DFT results

Calculations on GaVO4 (gallium orthovanadate) in Cmmm, #65 (under an applied pressure of 5 GPa) with PBEsol yield a direction-averaged hole mass mh (harmonic mean) of 1.712 mₑ.
Calculations on the silver vanadium niobium oxide Ag2VNbO6 in Fm-3m, #225 with vdW-DF yield a direction-averaged hole mass mh (harmonic mean) of 1.596 mₑ.